Within DFT-r2SCAN, iron aluminum boride (FeAl₂B₂) (space group P4/mbm) is found to have a per-axis rms displacement of Fe atoms from equilibrium at 298 K of 0.058 Å, a per-axis rms displacement of Al atoms from equilibrium at 298 K of 0.063 Å and a per-axis rms displacement of B atoms from equilibrium at 298 K of 0.064 Å.
Within DFT-r2SCAN, Ga₃O₃(AsO₄) (space group R3m) is found to have a per-axis rms displacement of Ga atoms from equilibrium at 298 K of 0.069 Å, a per-axis rms displacement of As atoms from equilibrium at 298 K of 0.069 Å and a per-axis rms displacement of O atoms from equilibrium at 298 K of 0.098 Å.
FeSO3 (space group R-3) was studied in r²SCAN+U, where its per-axis rms displacement of Fe atoms from equilibrium at 298 K equals 0.093 Å, its per-axis rms displacement of S atoms from equilibrium at 298 K equals 0.084 Å and its per-axis rms displacement of O atoms from equilibrium at 298 K equals 0.103 Å.
Cr₄Se₃S₃ (space group R3) was studied in DFT-r2SCAN, where its per-axis rms displacement of Cr atoms from equilibrium at 298 K equals 0.076 Å, its per-axis rms displacement of Se atoms from equilibrium at 298 K equals 0.078 Å and its per-axis rms displacement of S atoms from equilibrium at 298 K equals 0.079 Å.